DFT results

| Formula | Symmetry | Method | Remark | Result |
|---|---|---|---|---|
| Al1 As1 B2 P2 | I-4m2 | HSE06@PBE | - | calculated bandgap energy 1.27 eV |
| AgIn3 | P-6m2 | PBE+D3(BJ) | - | calculated bandgap energy 0.00 eV |
| defect chalcopyrite cadmium thiogallate | - | r2SCAN | doubtful: it includes the strain energy of another functional's geometry | formation energy per atom -0.86 eV/atom |
| L11 PtCu | R-3m | MACE-MPA-0 (machine-learned potential) | - | softest optical mode frequency at q = 0 (negative if unstable) 100.8 cm^-1 |